Simulation summary

Task: estimate the SG4 result for Au8AgSn2 in C2/m (uniaxial strain ε = -1.5% along [100]).
Answer: density of states within about 0.4 eV of the Fermi energy 0.296 states/eV per atom

Task: estimate the r²SCAN+rVV10 result for tetragonal CHN.
Answer: conduction-band effective mass 0.99 m_0

Task: estimate the DFT-HSE06 result for CsHgScF6 in P312 (at the lattice parameters of CsHgGaF6).
Answer: calculated energy band gap 5.5 eV

Q: What does DFT-r2SCAN give for ordered Zr0.5Ti0.5GeO4 in I-4 (biaxial ε_∥ = -1.2%, (001) plane)?
A: The calculated minimum direct energy gap is 3.204 eV.